{"formula": "an As vacancy with added H near the interface of Al2O3 on cation-terminated In0.5Ga0.5As(001)", "case": "7.9 Å into the In0.5Ga0.5As from interface 1, the upper cation-terminated (001) face of In0.5Ga0.5As against Al2O3", "xc": "HISS", "remark": "one site in one model; the same calculation in HSE06 missed its lab check", "ε(+2/0) − E_VBM, In₀.₅Ga₀.₅As [eV]": 0.29}